Computed values

We ran r²SCAN on r²SCAN+rVV10 geometries on the reaction Hf-O + HCl → Hf-Cl + H-O of one molecule with one Hf-O bond in a-HfO2 (one site selected for a low-lying transition state and product, d(Hf–O) = 1.92 Å, ∠Hf–O–Hf = 113°, attacked Hf with 7 O neighbors, leaving O with 2 Hf) (remark: the same calculation in r2SCAN+rVV10 missed its lab check on reaction energies; a learned potential made the glass; other bonds change too; the search is unsure in glasses with a metal; the molecule falls apart with no barrier; the attacked bond doesn't fully break) and found that its energy of reaction from the separated gas molecule and glass, negative when energetically favored is -0.25 eV.

When SiHCH3* → SiCH3* + H* on the Si-terminated NbSi2(10-12) surface is calculated with rev-vdW-DF2 (remark: not checked against measurements), the energy of reaction with all species adsorbed separately is -0.36 eV.

When Al(CH3)3Br_ads + MoO2Br_ads → Al(CH3)2Br_ads + MoO2(CH3)Br_ads over Mo(321) is calculated with RPBE//rev-vdW-DF2 (remark: this method puts whole depositions too far uphill), the energy of reaction with all species adsorbed separately is -0.39 eV.

We ran r²SCAN+rVV10 on the reaction O-SiMe2(NMe2)* + O → O-SiMe2(NMeCH2)* + OH (hydrogen abstraction by a radical; following O-H* + SiMe2(NMe2)2 → O-SiMe2(NMe2)* + HNMe2; the grafted Si is bonded to one O of the surface) on hydroxylated (101) surface of α-cristobalite SiO2, 4.9 OH nm⁻², all single silanols (1.63 nm² supercell) (remark: not checked against measurements) and found that its reaction energy from separated reactants to separated products is -0.53 eV.

We ran r²SCAN+rVV10//rev-vdW-DF2 on the reaction CHCCCH2CHCO* → CHCCCH2CHC* + O* on Rh(211) (remark: not checked against measurements; the slab's lower magnetic state isn't used) and found that its energy of reaction with all species adsorbed separately is -0.48 eV.

We ran RPBE//rev-vdW-DF2 on the reaction CCHCHCCHC* → CHCCHCHC* + C* on Ru(10-11) (remark: not checked against measurements) and found that its energy of reaction with all species adsorbed separately is -0.02 eV.

When the reaction SiH2Cl2* → SiH2Cl* + Cl* on Si-terminated C54-TiSi2(111) precovered with 10.3 Cl per nm² (1.36 nm² cell) is calculated with RPBE//rev-vdW-DF2 (remark: not checked against measurements; the surface itself rearranges; the layer rearranges into a lower form than its reference; an adsorbed state may be short-lived; the layer has a lower arrangement that the search missed; may include a further rebuilding of the surface), the energy of reaction with all species adsorbed separately is 1.32 eV.

We ran r²SCAN+rVV10//rev-vdW-DF2 on the reaction Ti(NH)F3* → Ti(NH)F2* + F* on N/Ti-terminated TiN(100) (remark: this method puts whole depositions too far uphill) and found that its energy of reaction with all species adsorbed separately is 1.00 eV.

We ran optB88-vdW//r²SCAN+rVV10 on the reaction [C4H9S]* + HfCl4 → Cl* + [C4H9S]HfCl3 at a full inhibitor layer of butanethiol (bound by BuSH + OH* → C4H9S* + H2O; 2.7 per nm²) on amorphous TiO2 with 4.1 OH per nm² (1.46 nm² cell) (remark: not checked against measurements; in the adsorbed product the ligand only bridges to the surface; one patch of a glass that a learned potential made) and found that its reaction energy from the separated reactants to the adsorbed products is -1.37 eV.

When the reaction Ru(tmm)(CO)3 → Ru(tmm)(CO)2* + CO* (with further changes of bonds; Ru(tmm)(CO)3 = tricarbonyl(trimethylenemethane)ruthenium) on bare NiSi(010) surface, indexed in Pnma with b as the shortest axis (surface cell area 1.13 nm²) is calculated with rev-vdW-DF2//r²SCAN+rVV10 (remark: not checked against measurements; other bonds change too; the slab has a lower form), the reaction energy from the separated reactants to the adsorbed products is -1.78 eV.

We ran RPBE//rev-vdW-DF2 on the reaction CH3NHCH2* → CH3NHCH* + H* on Ir(111) (remark: not checked against measurements) and found that its energy of reaction with all species adsorbed separately is -0.09 eV.

When the reaction Al(C2H5)(hfac)* → Al(hfac)* + C2H5* on Al-terminated θ-CuAl2(001) (hfac: hexafluoroacetylacetonate) is calculated with rev-vdW-DF2 (remark: this method puts whole depositions too far uphill), the energy of reaction with all species adsorbed separately is 0.85 eV.